First-principles data

crystal	system	theory	remark	mean boron-oxygen bond length to the surface [Å]	mean charge of a molecule's largest adsorbed fragment from Bader analysis [e]	shift in the slab cell's dipole moment on inhibitor coverage, relative to the uninhibited surface (positive end towards vacuum counted as positive) [e Å]
amorphous HfO$_2$ with 6.7 OH/nm²	inhibitor layer of pinacolborane (bound by HBpin + H* → BC6H12O2* + H2), 1.19 nm² supercell, coverage of 0.8 molecules/nm²	r2SCAN+rVV10	one patch of a glass that a learned potential made; sensitive to the site	1.33	0.80	0.09